Simulation summary

ZrGa2Al (space group I-4m2), neutral Ga-on-Al antisite, 36-atom cell, from the pure elements by HSE06 (remark: doubtful: it includes the strain energy of another functional's geometry) -> defect formation energy 0.07 eV
CaPtSiGe₂ (space group I4mm, #107), (100) slab, d_slab = 4.4 Å by LDA -> density of states within about 0.2 eV of the Fermi level 0.739 states/eV per atom
NbAsO₅ (space group P4/n, #85), (100) slab, d_slab = 6.6 Å by r2SCAN -> calculated smallest direct gap 3.381 eV
V₈Al (space group I4/mmm, #139), (110) slab, d_slab = 18.9 Å by OFR2 -> work function 4.73 eV
Ag₃Al (space group C2/c, #15) by r2SCAN -> volume 16.7 Å³ per atom
Li₂UF₈ (space group I4/mmm, #139) by HSE06 -> volume 12.6 Å³ per atom
Fr2SnI4 (space group I4/mmm), (100) surface, 9.2 Å film by PBEsol -> surface energy 0.08 J/m²
RhZnSn (space group F4̄3m, #216), (110) slab, d_slab = 6.4 Å by HSE06 -> calculated band gap 0.00 eV
TiBr2I (space group Ama2), neutral Ti-on-I antisite, 32-atom cell by r2SCAN+D3(BJ) -> density of states within about 0.4 eV of the Fermi level 0.457 states/eV per atom, spin polarisation near the Fermi level 38.78 %, largest spin moment on one atom 0.884 μB
ordered AgAlSTe₀.₅Se₀.₅ (space group P1, #1) by rMS-RPBEl -> energy of formation -0.56 eV per atom
K4PtP2 (space group R-3m), Ba substituting for K (6-fold site), 1 in 16 by PBEsol -> substitution energy -1.29 eV
IrPdGe₂ (space group Pmn2₁, #31) by r2SCAN -> calculated band gap 0.00 eV
Ti₂CoNi₂Si₄ (space group P3̄m1, #164), neutral cobalt-on-titanium antisite (Co_Ti), 36-atom host supercell, chemical potentials taken from the elemental phases by PBEsol -> defect formation energy 1.47 eV
Sc2ZrIr9 (space group P4/mmm) by r2SCAN -> density of states within about 0.4 eV of the Fermi level 0.844 states/eV per atom
FrNa₂P (space group Pmmn, #59) by PBEsol -> bulk modulus 16 GPa
Fr₂MoCl₆ (space group Fm3̄m, #225), neutral vacancy on the molybdenum sublattice (V_Mo), 36-atom host supercell, chemical potentials taken from the elemental phases by r2SCAN -> defect formation energy 8.37 eV